Simulation summary

Compound  Space group  Case  Theory  Remark  Relative energy E_rel (FM-initialized state taken as zero) [meV per Ni atom]
Au5Ni4  C2/m  no spin  DFT (PBEsol)  -  2.89
Pd3NiAu2  P4/mmm, No. 123  ISPIN = 1  BLYP  doubtful: it includes the strain energy of another functional's geometry  135.4
Pt2Ni  Immm  no spin  r2SCAN-L  doubtful: it includes the strain energy of another functional's geometry  85.35
MgNiSn2O6  R3, No. 146  ISPIN = 1  DFT (r2SCAN)  -  1776
Sr2NiO2Br2  I4/mmm, No. 139  ISPIN = 1  DFT-LDA  doubtful: it includes the strain energy of another functional's geometry  27.56
CsRbCdNiF6  F-43m  no spin  AM05  doubtful: it includes the strain energy of another functional's geometry  777.9
NiAg  Pmma  spins alternating (010) planes  optB88-vdW  doubtful: it includes the strain energy of another functional's geometry  3.13
Pd2Ni  I4/mmm, No. 139  ISPIN = 1  hybrid DFT (HSE06)  doubtful: it includes the strain energy of another functional's geometry  1037
LaYPt4Ni6  Immm, No. 71  ferromagnetic (010) planes stacked antiferromagnetically  DFT (r2SCAN)  doubtful  19.38
Pt3Ni2  P-1, No. 2  ISPIN = 1  vdW-DF2  doubtful: it includes the strain energy of another functional's geometry  109.4
Pd3Ni4  Imm2, No. 44  ISPIN = 1  HISS  doubtful: it includes the strain energy of another functional's geometry  849.6
Pd6NiAu  P4/mmm  no spin  DFT (r2SCAN)  doubtful  309.0